Simulation summary

crystal & space group & functional & density [g/cm³] & avg. NN distance rNN [angstrom] & unit-cell parameter a [angstrom] & c [angstrom] & mean distance d_avg of the 13 nearest atoms from the Ag site [angstrom] \\
\hline
tetragonal AgAlSi & P4/nmm & DFT-PBEsol & 5.384 & 2.511 & 3.890 & 6.640 & 3.035 \\